Calculated properties

Rb2Al2BiAsH2 in Pc, 2/2 superlattice; PET-MAD-S 1.6+D3(BJ) (machine-learned potential); formation energy from the elements -0.46 eV per atom
Ag3Au3Sn2 in Pmm2, 1/1 superlattice; WC; formation energy from the elements -0.04 eV per atom
RhNi3 in I4/mmm; PBEsol; formation energy from the elements 0.02 eV per atom
ZrTiCo4 in F-43m; mBEEF (remark: doubtful: it includes the strain energy of another functional's geometry); formation energy from the elements -0.23 eV per atom
CoGaGe in Pnma; BEEF-vdW; formation energy from the elements -0.13 eV per atom
CoCuAuNi2 in Pmn2_1, 2/2 superlattice; r2SCAN (remark: doubtful); formation energy from the elements 0.12 eV per atom
HfNb2 in Cmcm; r2SCAN; formation energy from the elements 0.06 eV per atom
Ta6FeRu in Amm2, 1/1 superlattice; OFR2 (remark: doubtful: it includes the strain energy of another functional's geometry); formation energy from the elements -0.10 eV per atom